Computed values

Within PET-OMat-S+D3(BJ) (machine-learned potential), Si3GeTe4I4 (P1) (-1.5% biaxial strain in the (010) plane) (remark: without LO-TO splitting) is found to have a highest optical phonon frequency at Γ of 468 cm-1.
Within HSE12, NaGaAs (C2/m) (remark: without LO-TO splitting) is found to have a highest optical phonon frequency at Γ of 270 cm-1.
Cr1 Hf2 Mn3 (R-3m, No. 166) (under uniaxial strain of +1.5% in the [1-100] direction) was studied in MACE-MPA-0 (machine-learned potential) (remark: without LO-TO splitting), where its highest optical phonon frequency at Γ equals 338 cm-1.
Cu1 S7 Y3 Zr1 (P6₃mc, No. 186) was studied in PET-MAD-S 1.6 (machine-learned potential) (remark: without LO-TO splitting), where its highest optical phonon frequency at Γ equals 396 cm-1.
C1 Se1 (Pnma, No. 62) was studied in rVV10 (remark: without LO-TO splitting), where its highest optical phonon frequency at Γ equals 990 cm-1.
F6 N1 O2 V1 (Cmmm, No. 65) (P = 2 GPa) was studied in r²SCAN+D3(BJ) (remark: without LO-TO splitting), where its highest optical phonon frequency at Γ equals 2458 cm-1.
Co4HfTiSi4 (Cmmm) was studied in DFT (PBEsol) (remark: without LO-TO splitting), where its highest optical phonon frequency at Γ equals 549 cm-1.
Within HISS, Cu2 In1 (Cmcm, No. 63) (remark: without LO-TO splitting) is found to have a highest optical phonon frequency at Γ of 204 cm-1.